First-principles data

wurtzite AlN (space group P63mc), Ga on Al's site next to interstitial N, charge +2, spin 1/2, about C1 symmetry, nucleus: N with 4 Al at 1.83 to 1.90 Å, 3.7 Å from the atom with the most spin by hybrid DFT (HSE06) -> principal ¹⁴N hyperfine value (smallest in size) 3.03 MHz, principal ¹⁴N hyperfine value (middle in size) 3.07 MHz, principal ¹⁴N hyperfine value (largest in size) 7.63 MHz, core-polarization part of the isotropic ¹⁴N hyperfine coupling -1.37 MHz